First-principles data

## CH3-functionalized α-cristobalite SiO2(101) with 4.9 Si–CH3 sites/nm², C atom (in C5H8O2; bonded to 3 H and C; one of 2 alike) of reacted acetylacetone (enol) (turned into C6H11O2 (with CH3 from the slab, on Si)), at a coverage of 0.61/nm²
r2SCAN on r2SCAN+rVV10 geometries results
remark: other products may be lower
Bader charge of C (ground state): -0.01 e
Bader charge of C (with the core hole, counting its charge): -1.13 e
adsorbate's gain of Bader electrons with the core hole (which overstates the charge transfer): 0.24
range of the initial-state C 1s shifts over the like atoms (highest less lowest): 0.25 eV

## clean Ru(0001), C atom (in C10H9Ru; bonded to H, 2 C and Ru; one of 7 alike) of reacted RuCp2 (split into C10H9Ru (on Ru) and H (on Ru)), at a coverage of 0.99/nm²
r2SCAN on r2SCAN+rVV10 geometries results
remark: other products may be lower
Bader charge of C (ground state): -0.15 e
Bader charge of C (with the core hole, counting its charge): -1.25 e
adsorbate's gain of Bader electrons with the core hole (which overstates the charge transfer): 0.79
range of the initial-state C 1s shifts over the like atoms (highest less lowest): 0.23 eV

## hydroxylated monoclinic HfO2(-111), with 2.3 terminal OH and 2.3 bridging OH per nm², C atom (bonded to 3 H and N; one of 2 alike) of intact adsorbed HNMe2, coverage 0.76 per nm²
r2SCAN on r2SCAN+rVV10 geometries results
Bader charge of C (ground state): 0.35 e
Bader charge of C (with the core hole, counting its charge): -0.78 e
adsorbate's gain of Bader electrons with the core hole (which overstates the charge transfer): 0.12
range of the initial-state C 1s shifts over the like atoms (highest less lowest): 0.25 eV

## H–Si(100)(2×1) with one Si–H bond per dimer atom, C atom (in C8H11O2Si; bonded to 3 H and O; one of 2 alike) of the adsorbed product of the step Si-H* + SiPh(OMe)3 → Si-SiPh(OMe)2* + MeOH, at a coverage of 0.85/nm²
r2SCAN on r2SCAN+rVV10 geometries results
remark: the product may have lower forms
Bader charge of C (ground state): 0.44 e
Bader charge of C (with the core hole, counting its charge): -0.58 e
adsorbate's gain of Bader electrons with the core hole (which overstates the charge transfer): 0.36

## clean Mo(110), C atom (in C5H5; bonded to H and 2 C, and to 2 Mo of the surface; one of 4 alike) of the adsorbed product of the step RuCp2 → Ru(C5H5)* + C5H5*, at a coverage of 0.89/nm²
r2SCAN on r2SCAN+rVV10 geometries results
remark: the product may have lower forms
Bader charge of C (ground state): -0.29 e
Bader charge of C (with the core hole, counting its charge): -1.21 e
adsorbate's gain of Bader electrons with the core hole (which overstates the charge transfer): 0.85
range of the initial-state C 1s shifts over the like atoms (highest less lowest): 0.24 eV